Computed values

Li2CuVS4 (P-42m) was studied in DFT (PBEsol), where its bulk modulus B0 equals 18 GPa.
In₂Ga₂P₃As (Cmm2) was studied in DFT (r2SCAN), where its bulk modulus B0 equals 73 GPa.
Cd₄Zn₂TeS₅ (C2) was studied in PET-MAD-S 1.6+D3(BJ) (machine-learned potential), where its bulk modulus B0 equals 61 GPa.
Cd₁₂S₉TeSe₂ (P31m) was studied in Stillinger-Weber (force field), where its bulk modulus B0 equals 58 GPa.
rock-salt AlP (Fm3̄m) was studied in DFT (PBE), where its bulk modulus B0 equals 102 GPa. Experimentally, AlP (F-43m) has a bulk modulus of 95 GPa.
SnPb₃SSe₂Te (Pmmm) was studied in DFT-LDA, where its bulk modulus B0 equals 58 GPa.
β-HgS (F4̄3m) was studied in DFT (PBEsol), where its bulk modulus B0 equals 60 GPa. Measurements on HgS (cinnabar) find a bulk modulus of 19.4 GPa (isothermal, powder XRD).
ScInGaN3 (P3m1) was studied in PET-OMat-S+D3(BJ) (machine-learned potential), where its bulk modulus B0 equals 193 GPa.
Within PET-OMat-S+D3(BJ) (machine-learned potential), AgInBr₄ (P2₁/c) is found to have a bulk modulus B0 of 27 GPa.
Within DFT (PBEsol), LuInAl₂O₆ (R3) is found to have a bulk modulus B0 of 171 GPa.
Within GFN1-xTB (tight binding), Si₃Ge (P4̄m2) is found to have a bulk modulus B0 of 81 GPa.
LaYNb2O8 (C2) was studied in DFT (r2SCAN), where its bulk modulus B0 equals 132 GPa.